Simulation summary

Q: What does r²SCAN+rVV10 give for the etch step *AlCl + HF(g) → *AlCl-F + H (on 1 O) (HF splitting its H-F bond) on surface-chlorinated α-Al2O3(0001) with terminal Cl and bridging OH coverages of 5.1 and 5.1 nm⁻², respectively (1.37 nm² surface cell) (remark: the saddle may be that of another motion)?
A: The Al-F distance at the transition state (a bond that the reaction forms) is 2.10 Å, the fluorine–hydrogen separation in the transition state for the bond that breaks is 0.95 Å and the lower-bound value of the transition structure's imaginary frequency is 311 cm-1.